crystal; symmetry; method; K2MgGeSe4–K2MgGeS4 mixing energy (I-42m endmembers as reference) [meV/atom]
K2MgGeSe2S2; C2; vdW-DF2; 6.576